Calculated properties

spin-polarised G0W0@r2SCAN+U (with r2SCAN+U's spin-orbit coupling added) run on Al2VO5 in Cmcm, start: r²SCAN+U finished: lowest unoccupied d level relative to the conduction band minimum from G₀W₀ on top of r²SCAN+U including spin-orbit coupling = 0.00 eV